First-principles data

(101)-oriented α-cristobalite SiO₂ with surface concentrations of 2.4 × 10¹⁴ OSi(CH3)3/cm² and 2.4 × 10¹⁴ OH/cm², O atom (in CO2; bonded to C) of reacted CO2 (turned into C2H3O2 (with CH3 from the slab, on Si)), at a coverage of 0.61/nm²
functional: PBEsol ΔSCF on r2SCAN+rVV10 geometries
remark: its lab check passed, but had no case like this; one of several forms of this termination; other products may be lower
oxygen 1s ionisation energy referred to the adsorbate-free surface's vacuum level after calibration against a single measured line: 537.10 eV
binding energy offset of the oxygen 1s photoemission peak from the substrate's own peak: -0.12 eV